Computed values

[RPBE] diffusion of titanium along a Σ7 (321)[-111] symmetrical tilt grain boundary in face-centered cubic rhodium (remark: the same calculation in r2SCAN missed its lab check): relative stability of substitutional Ti (energy above the lowest-energy Ti state there) = 0.00 eV, relative energy of the substitutional Ti–vacancy pair on Rh sites, referenced to the most stable Ti state there = 0.87 eV, relative stability of the Ti interstitial/interstitialcy (energy above the lowest-energy Ti state there) = 1.40 eV